Computed values

HSE06 gives tetragonal Fr₂NiH₄ in I4/mmm a R at 589 nm of 7.689 %, a 589 nm refractive index of 1.767, an extinction coefficient k at 589 nm of 0.000, a 193 nm refractive index of 1.627 and an extinction coefficient k at 193 nm of 0.379. LDA predicts that HfRuRhIn in P-43m (remark: doubtful: it includes the strain energy of another functional's geometry) has a formation energy of -0.7 eV per atom. TASK gives monoclinic Mg₄CdHgS₆ in P2/m an electron effective mass of 0.35 m_0. LAK predicts that HfTi4C4P in I4/mmm has a N(E) within ~0.2 eV of E_F of 0.209 states/eV per atom. r2SCAN-L predicts that tetragonal ScPd₆Te in P4/mmm has an atomic volume of 17 Å³ per atom. mTASK predicts that rhombohedral GdOH in R3̄m (+1.5% biaxial strain parallel to (0001)) has a magnetic moment of 2.3 Bohr magnetons per atom. HSE06 predicts that orthorhombic Ni₃Sn₂Bi in Cmcm has a calculated band-gap energy of 0.0 eV. LDA (VWN) gives SrPb2Te3 in P-3m1 a directional harmonic mean hole mass ⟨1/m_h*⟩⁻¹ of 0.254 m_0.